Simulation summary

Ti2V2C3 in C2/m was studied in HSE12s, where its calculated energy gap equals 0.00 eV.
A two-dimensional (2D) nanosheet of SnMo2WS8 in Pm (2 layers thick) was studied in r²SCAN+D3(BJ), where its calculated energy gap equals 0.00 eV.